Computed values

We ran r2SCAN on ruthenium interstitial in amorphous Si3N4 (+3 charge state, Fermi level at the middle of the gap, averaged over supercells using the most stable site in each) (remark: not checked against measurements; a learned potential made the glass; the guest binds to a flaw of the glass in some cells) and found that its solution energy (against bulk Ru) is 5.95 eV and its solution energy (against a free Ru atom) is -0.33 eV.
When the bound N–vacancy pair, with the vacancy on the Al site, in Ru2Al3 (#139) (minimum-energy V_Al site, N neighbors: 1 Al + 4 Ru, incl. E_f(V_Al), μ_N from NH3 consumed and H2 formed, μ_Al from elemental Al) is calculated with RPBE on rescaled r2SCAN geometries (remark: not checked against measurements), the solution energy (without zero-point energy) is 3.92 eV and the solution energy (with zero-point energy from r2SCAN) is 3.51 eV.